- W3Al8 (space group C2/m), (31-2) surface: r²SCAN electron work function 4.58 eV
- Fe<sub>8</sub>Co<sub>2</sub>Ga (50-1) (space group C2/m): r²SCAN electron work function 3.87 eV
- Y<sub>2</sub>Ni<sub>2</sub>Sn (001) (space group Immm), spin-restricted: PBEsol electron work function 2.40 eV
- Y4Ga2O (space group P21/m), (010) surface: r²SCAN electron work function 2.41 eV
- Y<sub>2</sub>Ag<sub>3</sub> (001) (space group I4/mmm): r²SCAN electron work function 3.95 eV
- anti-CdI2-type dititanium oxide (01-12): r²SCAN electron work function 3.59 eV
- Y<sub>3</sub>Ge<sub>7</sub> (131) (space group Cmmm): r²SCAN electron work function 3.87 eV
- Zr<sub>5</sub>Sn<sub>3</sub>Si (21-30) (space group P6<sub>3</sub>/mcm): r2SCAN+rVV10 electron work function 4.21 eV
- Mo<sub>2</sub>Si (103) (space group I4/mcm): r²SCAN electron work function 4.31 eV
- Ho2Pt6B (space group R-3m), (10-11) surface: r²SCAN electron work function 4.54 eV
- LuRu2Si2 (space group I4/mmm), (105) surface: r²SCAN electron work function 3.91 eV
- Sc<sub>5</sub>Ge<sub>2</sub> (11-1) (space group C2/c): r²SCAN electron work function 3.35 eV
- Ca<sub>2</sub>Pt<sub>7</sub>InP<sub>3</sub> (114) (space group I-4m2): r²SCAN electron work function 4.49 eV
- Sc<sub>5</sub>Se<sub>4</sub> (120) (space group I4/m): r²SCAN electron work function 3.00 eV
- TaW5 (space group Cmmm), (131) surface: r²SCAN electron work function 4.80 eV
- ZrTiInN (10-11) (space group P-3m1): r²SCAN electron work function 3.89 eV